With GGA-PBE, we obtain for BaSrDyNbO6 (space group F-43m, #216) a heat of formation of -3.0 eV/atom.

Calculations on CaAgAs (space group P63/mmc, #194) with r²SCAN (remark: doubtful: it includes the strain energy of another functional's geometry) yield a heat of formation of -0.9 eV/atom.